Calculations on MgCd4ZnO6 (Cm) with revPBE yield a mixing energy relative to Mg5ZnO6 and Cd5ZnO6 in the C2/m structure of 24.05 meV atom⁻¹.
With PET-OMat-S (machine-learned potential), we obtain for PdNiGe2 (Pmn21) a lowest optical phonon frequency at Γ (imaginary shown as negative) of 82.86 cm-1.
Calculations on ordered Ta0.5Nb0.5N (Pm) with MACE-MPA-0 (machine-learned potential) yield a heat of formation of -1.0 eV atom⁻¹.
Calculations on ordered Mg0.25Cd0.75O (Cmc21) with PBEsol yield a heat of formation of -1.4 eV atom⁻¹.
Calculations on WMoSTe3 (P3m1) with rev-vdW-DF2 yield an a of 3.440 Å and a c-axis length of 13.61 Å.
With PBEsol, we obtain for a (010)-oriented surface of ordered ZnS0.8Se0.2 (Cm) (thickness t = 5.7 Å) a surface formation energy of 0.5 J/m2.
Calculations on MgZn4S4Se (R3m) with PET-MAD-S 1.6+D3(BJ) (machine-learned potential) yield a lowest optical phonon frequency at Γ (imaginary shown as negative) of 41.02 cm-1.
Calculations on a neutral Al-on-Ga antisite defect (Al_Ga) in La2GaAlO6 (C2/m) (40 atoms per supercell) with LDA yield an average outward displacement of the defect's nearest neighbors of -0.047 Å and a largest host-atom relaxation distance of 0.058 Å.
Calculations on a (11-20)-oriented surface of 1H-CaAlSi (thickness t = 10.5 Å) with r²SCAN yield an electronic density of states near the Fermi level (within about 0.2 eV) of 0.405 states/eV per atom.
Calculations on CsRbPb2Cl3IBr2 (Pmm2) with PBEsol yield a heat of formation of -1.4 eV atom⁻¹.
With PBEsol, we obtain for a (001)-oriented surface of B20 iron monosilicide (thickness t = 8.8 Å) a largest on-site spin moment of 1.556 Bohr magnetons.
Calculations on the (100) surface of monoclinic InGaO3 (C2/m) (6.4 Å film) with PBE yield an ionization energy of 6.8 eV.
Calculations on a sheet of HfZrTaSe6 (Cm) (2-layer-thick film) with PBE+D3(BJ) yield a work function of 5.0 eV.
Calculations on Sb substituting for Se (Sb_Se) in a sheet of platinum diselenide (PtSe2) (7.14% Sb doping) with PBEsol yield a distance between the outermost atomic planes of 2.877 Å, an average nearest-neighbor distance at the 3-coordinate dopant site of 2.645 Å and a change in the in-plane area per atom of 0.269 %.
Calculations on a neutral native O interstitial (O_i) in Rb2O6IBr (R3m) (30-atom supercell, elemental reference states) with LDA (remark: doubtful: it includes the strain energy of another functional's geometry) yield an energy of formation of 0.8 eV.
Calculations on the (100) surface of TlSe-type TlInS2 (I4/mcm) (11.6 Å film) with r²SCAN+rVV10 yield an ionization energy of 6.1 eV.
With PBE, we obtain for Cd substituting for Li (Cd_Li) in Li2AgP (P63/mmc) (25% Cd doping) an electronic density of states near the Fermi level (within about 0.4 eV) of 0.211 states/eV per atom.
Calculations on a (001)-oriented surface of yttrium niobate (YNbO4) (P2/c) (thickness t = 5.3 Å) with PBE yield an electron affinity of 3.2 eV.
With PBE, we obtain for a (001)-oriented surface of Ta2NbSi6 (C222) (thickness t = 6.6 Å) a work function of 4.2 eV.
With PBE, we obtain for a neutral vacant O site (Vac_O) (site 2 of 5) in ordered Mg0.4Zn0.6O (R3m) (30-atom supercell, elemental reference states) an energy of formation of 5.3 eV.
With revPBE, we obtain for a (001)-oriented surface of alpha-cristobalite germanium dioxide (P41212) (thickness t = 7.3 Å) a theoretical E_gap of 2.3 eV. In experiments on bulk GeO2 (rutile, P42/mnm), the band gap is 4.68 eV.
Calculations on a (10-10) film of Mg2ZnO3 (about 10 Å thick ({211} on the underlying cubic axes), with Cd for the outermost Mg) with PBEsol yield a work function of 5.2 eV.
Calculations on a neutral Ag-on-Al antisite defect (Ag_Al) in Li2AgAl (F-43m) (32 atoms per supercell) with PBEsol yield an electronic density of states near the Fermi level (within about 0.4 eV) of 0.324 states/eV per atom.
With PBEsol, we obtain for N substituting for C (N_C) in GeSiCSn (R3m) (1 of 7 replaced) (remark: doubtful: it includes the strain energy of another functional's geometry) a substitution energy E_sub of -1.1 eV.
With LDA, we obtain for InGaAsBi (R3m) (remark: doubtful: it includes the strain energy of another functional's geometry) a heat of formation of -0.1 eV atom⁻¹.
With PBEsol, we obtain for a neutral C vacancy in alpha-CTa2 (P-3m1) (27-atom cell) an average outward displacement of the defect's nearest neighbors of 0.034 Å and a largest host-atom relaxation distance of 0.036 Å.
Calculations on Pb substituting for Tl (Pb_Tl) in AuTl2 (I4/mcm) (25% Pb doping) with PW91 yield an electronic density of states near the Fermi level (within about 0.4 eV) of 0.433 states/eV per atom.
With LAK, we obtain for a (100)-oriented surface of B3NP2 (Imm2) (thickness t = 6.0 Å) an electron affinity of 4.4 eV.
With PET-OMat-S (machine-learned potential), we obtain for NiPtAs4 (P21/c) a speed of sound (shear waves, polycrystal) of 2.634 km/s and a ΘD (elastic) of 337.6 K.
Calculations on a neutral vacant Ti site (Vac_Ti) (4-fold site) in Ti8C5 (R-3m) (26 atoms per supercell) with PBEsol yield an electronic density of states near the Fermi level (within about 0.4 eV) of 0.603 states/eV per atom.
Calculations on a neutral O vacancy in NbO (Pm-3m) (24-atom cell) with PBEsol yield an electronic density of states near the Fermi level (within about 0.4 eV) of 0.405 states/eV per atom.
Calculations on Ga2Al2Sb3As (Pm) with r²SCAN (remark: doubtful: it includes the strain energy of another functional's geometry) yield a mixing energy relative to GaAlSb2 and GaAlAs2 in the R3m structure of 17.72 meV atom⁻¹.